First-principles data

Formula  Space group  Case  Functional  Remark  Result
HfZrO4  Pc  -1% biaxial strain in the (001) plane  rVV10  -  strain-induced change in total energy 3.478 meV/atom; avg. in-plane stress (+ = tension) -4.425 GPa
WMoSSe3  P3m1, trigonal  -2% equibiaxial strain in (0001)  PBE+D3(BJ)  -  strain-induced change in total energy 12.41 meV/atom; avg. in-plane stress (+ = tension) -5.244 GPa
HgZnSTe  P3m1  +1.5% biaxial strain in the (0001) plane, other dimensions held  Stillinger-Weber (force field)  -  strain-induced change in total energy 5.232 meV/atom; avg. in-plane stress (+ = tension) 2.005 GPa
TaWS3Se  -  sheet, -1% uniaxial strain in its plane, at right angles to a shortest lattice vector  PET-OMAD-S (machine-learned potential)  -  strain-induced change in total energy 0.926 meV/atom; σ2D (uniaxial, tensile positive) -0.984 N/m
In2GeSiO7  Cm, monoclinic  uniaxial [010] strain of +2%, laterally clamped  SevenNet-l3i5 (machine-learned potential)  -  strain-induced change in total energy 2.947 meV/atom; σ (uniaxial, tension positive) 3.622 GPa
K3TaO8  I-42m  -1.6% biaxial strain in the (001) plane  PET-OMAD-S (machine-learned potential)  -  strain-induced change in total energy 2.368 meV/atom; avg. in-plane stress (+ = tension) -1.663 GPa
Mg3ZnO4  Pmmm  -3% uniaxial strain along [100]  rigid-ion Morse (force field)  -  strain-induced change in total energy 7.481 meV/atom; σ (uniaxial, tension positive) -8.666 GPa
Cs4BaBr6  R-3c  +1.2% uniaxial strain along [11-20]  DFT (PBE)  -  strain-induced change in total energy 0.190 meV/atom; σ (uniaxial, tension positive) 0.107 GPa
ZnGeN2  P3m1  +2.4% uniaxial strain along [11-20]  PET-OMAD-S (machine-learned potential)  -  strain-induced change in total energy 4.247 meV/atom; σ (uniaxial, tension positive) 4.806 GPa
Mo2SeTe3  P3m1, trigonal  uniaxial [0001] strain of -3%, laterally clamped  DFT-LDA  -  strain-induced change in total energy 4.906 meV/atom; σ (uniaxial, tension positive) -2.288 GPa
Ga2TeSe  P-6m2, hexagonal  [1-100] axis strained uniaxially by +1.6%  PBE+D3(BJ)  -  strain-induced change in total energy 1.503 meV/atom; σ (uniaxial, tension positive) 1.125 GPa
HfV2H4  I41/a, tetragonal  -1.5% equibiaxial strain in (001)  PET-OMat-S (machine-learned potential)  -  strain-induced change in total energy 2.992 meV/atom; avg. in-plane stress (+ = tension) -3.930 GPa
orthorhombic tridymite (SiO2)  C2221, orthorhombic  -1% equibiaxial strain in (001)  PBE+D3(BJ)  -  strain-induced change in total energy 0.789 meV/atom; avg. in-plane stress (+ = tension) -0.810 GPa
YAlO3  R-3c, rhombohedral  [0001] axis strained uniaxially by -2.4%  DFT (PBEsol)  -  strain-induced change in total energy 6.516 meV/atom; σ (uniaxial, tension positive) -8.579 GPa
Cd5ZnS3Se3  P3m1, trigonal  -0.5% equibiaxial strain in (0001)  DFT-LDA  -  strain-induced change in total energy 0.445 meV/atom; avg. in-plane stress (+ = tension) -0.478 GPa
Ba8Sb4OH2  I4/mmm  -1.2% biaxial strain in the (001) plane  PET-OMat-S (machine-learned potential)  -  strain-induced change in total energy 2.302 meV/atom; avg. in-plane stress (+ = tension) -0.871 GPa
CaMoO3  Cmcm, orthorhombic  -3% equibiaxial strain in (001)  DFT (PBEsol)  doubtful  strain-induced change in total energy 24.81 meV/atom
TiGeSiO6  P2, monoclinic  [010] axis strained uniaxially by -1%  PET-OMAD-S (machine-learned potential)  -  strain-induced change in total energy 0.276 meV/atom; σ (uniaxial, tension positive) -0.548 GPa
AlB3N4  P-4m2, tetragonal  -3% equibiaxial strain in (110)  PET-OMat-S (machine-learned potential)  -  strain-induced change in total energy 27.42 meV/atom; avg. in-plane stress (+ = tension) -21.63 GPa
MnFe2Ni9  P4/mmm, tetragonal  +3% equibiaxial strain in (110), other strain components zero  MEAM (force field)  -  strain-induced change in total energy 24.60 meV/atom; avg. in-plane stress (+ = tension) 10.80 GPa
Ba2TiSnO6  Amm2, orthorhombic  [001] axis strained uniaxially by +1%  rigid-ion Morse (force field)  doubtful  strain-induced change in total energy 0.971 meV/atom; σ (uniaxial, tension positive) 2.292 GPa
NbWGe2Si2  Cm, monoclinic  -2% equibiaxial strain in (001)  SevenNet-l3i5 (machine-learned potential)  -  strain-induced change in total energy 11.40 meV/atom; avg. in-plane stress (+ = tension) -6.295 GPa
Cd2AsBr  P3m1, trigonal  +1% equibiaxial strain in (0001), other strain components zero  MACE-MPA-0+D3(BJ) (machine-learned potential)  -  strain-induced change in total energy 1.804 meV/atom; avg. in-plane stress (+ = tension) 0.903 GPa
wurtzite GaSb  P63mc  +2.4% uniaxial strain along [11-20], other dimensions held  SevenNet-l3i5 (machine-learned potential)  -  strain-induced change in total energy 2.729 meV/atom; σ (uniaxial, tension positive) 1.227 GPa
CsGaS2-mC16  C2/c  -2.4% biaxial strain in the (001) plane  DFT-LDA  doubtful: it includes the strain energy of another functional's geometry  strain-induced change in total energy -11.46 meV/atom
ZrVMoSi6  P2, monoclinic  -0.8% equibiaxial strain in (001)  PET-MAD-S 1.6 (machine-learned potential)  -  strain-induced change in total energy 2.292 meV/atom; avg. in-plane stress (+ = tension) -3.297 GPa
Zn6SeTe5  P3m1, trigonal  uniaxial [1-100] strain of +2%, laterally clamped  PET-OMAD-S+D3(BJ) (machine-learned potential)  -  strain-induced change in total energy 2.864 meV/atom; σ (uniaxial, tension positive) 1.714 GPa
Ga3As2Sb  Imm2, orthorhombic  +1.5% equibiaxial strain in (001), other strain components zero  DFT (PBEsol)  doubtful  strain-induced change in total energy 4.275 meV/atom
HfTaNbN3  P21/m  -2.4% uniaxial strain along [100], other dimensions held  PET-OMat-S (machine-learned potential)  -  strain-induced change in total energy 8.865 meV/atom; σ (uniaxial, tension positive) -10.71 GPa
AuCuSn2  P-3m1, trigonal  [1-100] axis strained uniaxially by +1.5%  PET-MAD-S 1.6 (machine-learned potential)  -  strain-induced change in total energy 0.743 meV/atom; σ (uniaxial, tension positive) 0.789 GPa
Cu6TeSe5  P3m1  -2% biaxial strain in the (0001) plane  DFT (PBE)  -  strain-induced change in total energy 6.107 meV/atom; avg. in-plane stress (+ = tension) -2.345 GPa
InGaN2  Cm, monoclinic  [010] axis strained uniaxially by -1.5%  GFN1-xTB (tight binding)  -  strain-induced change in total energy 1.098 meV/atom; σ (uniaxial, tension positive) -1.597 GPa